| compound | space group | system | functional | remark | result |
|---|---|---|---|---|---|
| cobalt | Fm3̄m | freestanding NW (wire axis ∥ [111], D = 0.56 nm), 14 atoms per unit cell | r2SCAN on rescaled PBEsol geometries | a lower magnetic state may have been missed | electronic density of states at the Fermi energy, N(EF) 0.808 states/(eV atom) |
| titanium | P6₃/mmc | random distribution of interstitial carbon, c = 3.1/100 per lattice site | LDA on PBEsol geometries | - | electronic density of states at the Fermi energy, N(EF) 0.88 states/(eV atom) |
| Ru₂Si | Pnma | free-standing (001) nanofilm (thickness 0.99 nm), 16 atomic planes, both surfaces ending in Si 0.24 Å above the adjacent Ru plane as cut | RPBE on rescaled r2SCAN geometries | - | electronic density of states at the Fermi energy, N(EF) 0.841 states/(eV atom) |
| hafnium nitride | Fm3̄m | silicon atoms randomly occupying hafnium lattice sites, 24% of Hf sites, equivalent to 12.0 per 100 total lattice sites | LDA on PBEsol geometries | the lattice partly rebuilt itself on relaxing; not fully relaxed | electronic density of states at the Fermi energy, N(EF) 0.26 states/(eV atom) |
| scandium trialuminide | Pm3̄m | free-standing (111) nanofilm (thickness 0.71 nm), thickness: 3 atomic layers, adsorbate: Cl (ordered, top side only), coverage: 3.5 atoms/nm² | PBEsol on rescaled r2SCAN geometries | - | Fermi-level DOS normalized per conductor atom 0.527 states/(eV atom) |
| iridium | Fm3̄m | free-standing (100) nanofilm (thickness 2.31 nm), number of atomic layers N = 12 | PBEsol + non-self-consistent spin-orbit coupling on rescaled r2SCAN geometries | - | electronic density of states at the Fermi energy, N(EF) 1.02 states/(eV atom) |
| rhodium aluminide | Pm3̄m | copper atoms randomly occupying aluminum lattice sites, 6% of Al sites, equivalent to 2.8 per 100 total lattice sites | LDA on PBEsol geometries | - | electronic density of states at the Fermi energy, N(EF) 0.15 states/(eV atom) |
| cobalt aluminide | Pm3̄m | freestanding NW (wire axis ∥ [100], D = 0.78 nm), modeled as a periodic Al₆Co₆ cell of 12 atoms | DFT-PBEsol | - | electronic density of states at the Fermi energy, N(EF) 0.654 states/(eV atom) |
| ruthenium aluminide | Pm3̄m | freestanding NW (wire axis ∥ [111], D = 0.81 nm), modeled as a periodic Al₁₀Ru₁₀ cell of 20 atoms | PBEsol on rescaled r2SCAN geometries | functionals differ widely on its moments | electronic density of states at the Fermi energy, N(EF) 0.948 states/(eV atom) |
| rhodium silicide | Pnma | freestanding NW (wire axis ∥ [100], D = 0.43 nm), modeled as a periodic Rh₃Si₃ cell of 6 atoms | DFT-r2SCAN | partly reconstructed from the ideal cut | electronic density of states at the Fermi energy, N(EF) 0.315 states/(eV atom) |
| IrAl | Pm-3m | free-standing 0.98 nm diameter [110] nanowire, 24 atoms per repeat, as Al12Ir12 | PBEsol + non-self-consistent spin-orbit coupling on rescaled r2SCAN geometries | - | electronic density of states at the Fermi energy, N(EF) 0.551 states/(eV atom) |
| Mo₃Al | Pm3̄n | freestanding NW (wire axis ∥ [100], D = 0.79 nm), modeled as a periodic Al₄Mo₁₂ cell of 16 atoms | RPBE on rescaled r2SCAN geometries | - | electronic density of states at the Fermi energy, N(EF) 1.11 states/(eV atom) |
| copper dialuminide | I4/mcm | freestanding NW (wire axis ∥ [100], D = 1.35 nm), modeled as a periodic Al₄₀Cu₂₀ cell of 60 atoms | RPBE on rescaled r2SCAN geometries | partly reconstructed from the ideal cut | electronic density of states at the Fermi energy, N(EF) 0.495 states/(eV atom) |
| tantalum arsenide | I4₁md | free-standing (112) nanofilm (thickness 1.12 nm), thickness: 10 atomic layers, surfaces: nonequivalent, top termination: Ta | PBEsol on rescaled r2SCAN geometries | functionals differ widely on its moments | electronic density of states at the Fermi energy, N(EF) 0.656 states/(eV atom) |
| rhodium | Fm3̄m | free-standing (110) nanofilm (thickness 0.67 nm), thickness: 5 atomic layers, adsorbate: F (ordered, top side only), coverage: 9.8 atoms/nm² | DFT-r2SCAN | magnetic here, unlike the bulk, perhaps spuriously; functionals differ widely on its moments | Fermi-level DOS normalized per conductor atom 1.39 states/(eV atom) |
| copper | Fm3̄m | free-standing (111) nanofilm (thickness 3.92 nm), number of atomic layers N = 19 | PBEsol on rescaled r2SCAN geometries | - | electronic density of states at the Fermi energy, N(EF) 0.302 states/(eV atom) |
| Ta | Im-3m | free-standing 1.17 nm thick (110) film, 5 atomic layers, with 6.5 Cl atoms/nm² adsorbed in an ordered layer on the top face | PBEsol on rescaled r2SCAN geometries | - | Fermi-level DOS normalized per conductor atom 1.23 states/(eV atom) |
| Ru₂Al₃ | I4/mmm | ruthenium atoms randomly occupying aluminum lattice sites, 20% of Al sites, equivalent to 12.0 per 100 total lattice sites | LDA on PBEsol geometries | run without spin, though such a defect may be magnetic; a cell changed shape, which a film might not allow | electronic density of states at the Fermi energy, N(EF) 0.63 states/(eV atom) |
| IrSi | Pnma | randomly placed Si atoms on Ir sites, 3.0 per 100 lattice sites, or 6% of the Ir sites | r2SCAN on PBEsol geometries | a cell changed shape, which a film might not allow | electronic density of states at the Fermi energy, N(EF) 0.24 states/(eV atom) |
| ruthenium monosilicide | Pm3̄m | free-standing (100) nanofilm (thickness 0.44 nm), 3-layer slab, Si-terminated on both sides | PBEsol + non-self-consistent spin-orbit coupling on rescaled r2SCAN geometries | - | electronic density of states at the Fermi energy, N(EF) 0.406 states/(eV atom) |
| aluminum | Fm3̄m | freestanding NW (wire axis ∥ [100], D = 2.11 nm), 88 atoms per unit cell | RPBE on rescaled r2SCAN geometries | - | electronic density of states at the Fermi energy, N(EF) 0.376 states/(eV atom) |
| titanium trialuminide | I4/mmm | freestanding NW (wire axis ∥ [001], D = 0.61 nm), D022 structure, 16 atoms per repeat, as Al12Ti4 | PBEsol on rescaled r2SCAN geometries | partly reconstructed from the ideal cut | electronic density of states at the Fermi energy, N(EF) 1.21 states/(eV atom) |
| osmium | P6₃/mmc | free-standing (101̄0) nanofilm (thickness 3.09 nm), 26 atomic layers thick, outermost Os layer on each side 0.79 Å from the subsurface layer before relaxation | RPBE on rescaled r2SCAN geometries | functionals differ widely on its moments | electronic density of states at the Fermi energy, N(EF) 0.743 states/(eV atom) |
| nickel monoaluminide | Pm3̄m | freestanding NW (wire axis ∥ [111], D = 1.27 nm), modeled as a periodic Al₂₇Ni₂₇ cell of 54 atoms | PBEsol on rescaled r2SCAN geometries | - | electronic density of states at the Fermi energy, N(EF) 0.565 states/(eV atom) |
| cobalt monosilicide | P2₁3 | free-standing (100) nanofilm (thickness 0.44 nm), 8-atomic-layer slab, Co/Si termination on both sides, each cut 0.87 Å above the adjacent Co/Si layer | PBEsol + non-self-consistent spin-orbit coupling on rescaled r2SCAN geometries | the relaxation wasn't fully converged; functionals differ widely on its moments | electronic density of states at the Fermi energy, N(EF) 0.464 states/(eV atom) |
| WSi2 | I4/mmm | free-standing 0.46 nm diameter [100] nanowire, 4 atoms per repeat, as W2Si2 | PBEsol + non-self-consistent spin-orbit coupling on rescaled r2SCAN geometries | the relaxation wasn't fully converged; functionals differ widely on its moments; run without spin, though it may be magnetic | electronic density of states at the Fermi energy, N(EF) 0.724 states/(eV atom) |
| molybdenum disilicide | I4/mmm | Si lattice sites left vacant at random, 5% of Si sites, equivalent to 3.2 per 100 total lattice sites | LDA on PBEsol geometries | - | electronic density of states at the Fermi energy, N(EF) 0.45 states/(eV atom) |
| Rh₃₅Si₆₅ in amorphous form | - | quenched from the melt | r2SCAN on PBEsol geometries | a learned potential made the glass | D(EF) 0.29 states/(eV atom) |
| Mo | Im-3m | free-standing 2.28 nm thick (111) film, 25 atomic layers | PBEsol on rescaled r2SCAN geometries | - | electronic density of states at the Fermi energy, N(EF) 0.685 states/(eV atom) |
| TiN | Fm-3m | free-standing 1.1 nm thick (111) film, 9 atomic layers, both faces Ti-terminated | RPBE on rescaled r2SCAN geometries | - | electronic density of states at the Fermi energy, N(EF) 0.752 states/(eV atom) |
| Re₂Al | I4/mmm | site-exchange disorder, long-range order parameter S = 0.74, with 1 fully ordered and 0 fully disordered | r2SCAN on PBEsol geometries | a cell changed shape, which a film might not allow | electronic density of states at the Fermi energy, N(EF) 0.46 states/(eV atom); E − E_perfect per atom 0.137 eV/atom |
| NiSi | Pnma | antisite disorder, long-range order parameter 0.90, where 1 is ordered and 0 random | DFT-PBEsol | - | electronic density of states at the Fermi energy, N(EF) 0.31 states/(eV atom); E − E_perfect per atom 0.091 eV/atom |